With r²SCAN+D4, we obtain for Bi<sub>2</sub>O<sub>2</sub>Te in No. 139 a volume of 20.1 Å³/atom.
With rev-vdW-DF2, we obtain for HgGaSSe in R3m a volume of 24.0 Å³/atom.
With MACE-MPA-0 (machine-learned potential), we obtain for Ge<sub>5</sub>SnSiC<sub>5</sub> in No. 6 (+1% uniaxial strain along [010]) a volume of 14.6 Å³/atom.
With DFT (PBEsol), we obtain for WNbC<sub>2</sub> in No. 25 a volume of 10.8 Å³/atom.
With MEAM (force field), we obtain for MnFeCo<sub>2</sub>Ni<sub>4</sub> in No. 25 (-0.5% uniaxial strain along [001]) a volume of 11.2 Å³/atom.
Calculations on LiLaVO<sub>4</sub> in No. 129 (spins ferromagnetic) with DFT (PBE) yield a volume of 12.0 Å³/atom.
With rev-vdW-DF2, we obtain for W<sub>2</sub>SeTe<sub>3</sub> in No. 156 (-0.8% biaxial strain in the (0001) plane) a volume of 24.0 Å³/atom.
Calculations on SnSi2 in P3m1 with DFT (r2SCAN) yield a volume of 24.8 Å³/atom.
Calculations on HfSeS in No. 164 (-1.5% biaxial strain in the (0001) plane) with r²SCAN+rVV10 yield a volume of 23.2 Å³/atom.
Calculations on In<sub>8</sub>Se<sub>5</sub>S<sub>3</sub> in No. 8 with r²SCAN+D3(BJ) yield a volume of 28.5 Å³/atom.
With r²SCAN+D3(BJ), we obtain for Ga2AlBP4 in Pmm2 a volume of 21.6 Å³/atom.
Calculations on Pd<sub>3</sub>Pb<sub>2</sub>S<sub>2</sub> in No. 166 (+1% uniaxial strain along [11-20]) with DFT (PBEsol) yield a volume of 20.2 Å³/atom.
With PET-MAD-S 1.6 (machine-learned potential), we obtain for K<sub>2</sub>ClF in No. 123 a volume of 26.1 Å³/atom.
Calculations on SrScGeH in No. 187 with DFT (PBE) yield a volume of 21.5 Å³/atom.
Calculations on SrCaZr<sub>2</sub>O<sub>6</sub> in No. 123 with rigid-ion Morse (force field) yield a volume of 14.2 Å³/atom.
Calculations on Mg2GeTiO6 in P4/mmm with rigid-ion Morse (force field) yield a volume of 10.6 Å³/atom.